Calculated properties

Formula & Space group & System & Method & Remark & Result \\
\hline
Mg$_{3}$Zn$_{9}$Al$_{2}$ & Immm, #71 & - & DFT-HSE06 & - & electronic DOS in a window of about ±0.4 eV centered on the Fermi energy 0.257 states/eV per atom \\
Sc$_{2}$InAlN$_{4}$ & Cmmm, #65 & hafnium incorporated on the scandium sublattice (HfSc), 1 out of 8 & DFT-r2SCAN & - & length of lattice vector a 6.296 Å; lattice constant b 8.930 Å; cell parameter along the c axis 3.127 Å; avg. dopant–NN distance (6 neighbors) 2.204 Å; relative change in volume per atom 0.409 % \\
Ba$_{2}$ZrSnO$_{6}$ & Fm-3m, #225 & arsenic incorporated on the oxygen sublattice (AsO), 1 out of 24 & SevenNet-l3i5 (machine-learned potential) & - & substitution energy E$_{sub}$ 7.17 eV \\
MgNi$_{4}$Ga$_{3}$ & R-3m, #166 & (10-10) slab, slab thickness = 4.7 Å & DFT-PBEsol & doubtful: the cells may differ in a second way, such as a distortion that only some of them made, so their differences needn't come from the stated change & electronic DOS in a window of about ±0.2 eV centered on the Fermi energy 0.619 states/eV per atom \\
YAgS$_{2}$ & P-42$_{1}$m, #113 & neutral yttrium vacancy (VY), 32-site supercell & DFT-r2SCAN & - & average nearest-neighbor outward relaxation at the defect site 0.090 Å; greatest distance moved by any host atom 0.239 Å \\
Fr$_{2}$AgAsBr$_{6}$ & Fm-3m, #225 & - & DFT-r2SCAN & - & length of lattice vector a 11.03 Å \\
TaTi$_{3}$Mo$_{2}$Pt$_{2}$ & I4mm, #107 & - & r2SCAN+SOC & - & computed bandgap 0.00 eV \\
Sc$_{5}$TiIn$_{6}$ & Immm, #71 & - & vdW-DF & - & net magnetic moment μ 0.17 μB/atom \\